crystal & space group & case & functional & result \\
\hline
rhombohedral Cd₅Hg₂S₇ & R3m, No. 160 & - & r²SCAN & electron effective mass 0.10 m_e \\
trigonal In₄Ga₂Te₃Se₃ & P3m1, No. 156 & (0001)-plane biaxial strain: -2.4% & rev-vdW-DF2 & energy relative to the unstrained cell 8.915 meV/atom; mean in-plane stress, positive in tension -1.883 GPa \\
tetragonal ordered Ta₀.₅Nb₀.₅Se₄ & P422, No. 89 & - & r²SCAN & calculated band gap 0.00 eV \\
triclinic FePt₃Ni₂ & P1, No. 1 & ordered P1 structure & r²SCAN & volume 13.5 Å³/atom \\